Computed values

Compound  System  Method  Remark  Energy of adsorption before reaction, with negative values for bound states [eV]  Energy change on going from the separated reactants to the product [eV]
Si(111) with H termination away from the reaction site  reaction Si2H6(g) → SiH3* + SiH3* (dissociative adsorption) at two neighbouring top atoms (bare Si and bare Si), 1.15 nm² cell  HSE06-D3(BJ)//r2SCAN+rVV10  not checked against measurements  -0.53  -3.03